- V3Br8 in R-3m, rhombohedral: r2SCAN+U+rVV10 dNN(V–Br) 2.55 Å
- Tl9NpTe6 in I4/m: r2SCAN+rVV10 dNN(Np–Te) 3.15 Å, dNN(Tl–Te) 3.21 Å
- NaLaSn2Se4 in P2/m: r2SCAN+rVV10 dNN(La–Se) 2.97 Å, dNN(Na–Se) 2.99 Å, dNN(Sn–Se) 3.01 Å
- ZnBeTe2 in P3m1: r2SCAN+rVV10 dNN(Be–Te) 2.45 Å, dNN(Zn–Te) 2.59 Å